1. SiO2(101) (α-cristobalite, 4.9 single silanols/nm²), band of the antisymmetric Mo-Cl stretch of Cl bonded to Mo (one mode per cell) at the reacting site before the step O-MoCl4* + H2O → O-MoCl3(OH)* + HCl (earlier: MoCl5 binds at O-H and loses Cl as HCl), lateral cell size 1.6 nm²: GGA-PBEsol (remark: such values missed their lab check in r2SCAN+rVV10; less sure, as it couples to atoms that were held) harmonic frequency 434 cm^-1
2. diamond cubic Si (Fd-3m), interstitial N, charge -1, C2 symmetry, local vibrational mode: the highest of 2, an asymmetric Si-N-Si stretch: RPBE at r²SCAN's lattice harmonic wavenumber for a supercell of 64 lattice sites with single-k-point sampling 1123 cm^-1
3. β-Si3N4 (P63/m), interstitial C, charge +1, C1 symmetry, local vibrational mode: the highest of 2, mainly a stretch of N-C: PBEsol at r²SCAN's lattice harmonic vibrational frequency 1349 cm^-1
4. hydroxylated (-111) face of monoclinic-phase HfO2 with singly coordinated OH at 2.3 nm⁻² and bridging OH at 2.3 nm⁻², band of the symmetric N-C stretch of CH3 bonded to N (mixed with the rock of CH3 bonded to N; one mode per cell) at the reacting site after the step O-H* + SiMe2(NMe2)2 → O-SiMe2(NMe2)* + HNMe2, lateral cell size 1.3 nm²: rev-vdW-DF2 (remark: such values missed their lab check in r2SCAN+rVV10; the product may have lower forms) harmonic frequency 885 cm^-1